| Formula | Case | Functional | Remark | Stable defect charge at E$_{F}$ − E$_{V}$ = 0, with E$_{V}$ that of a-InGaZn$_{4}$O$_{7}$ [e] | Equilibrium charge state at E$_{F}$ = E$_{C}$ in a-InGaZn$_{4}$O$_{7}$ [e] |
|---|---|---|---|---|---|
| a Zn vacancy near the interface of amorphous Al2O3 on amorphous InGaZn4O7 | 2.4 Å into the amorphous InGaZn4O7 from interface 1 | HISS | one site in one model; shallow levels aren't counted; includes a wider rearrangement of the stack | 0.00 | -2 |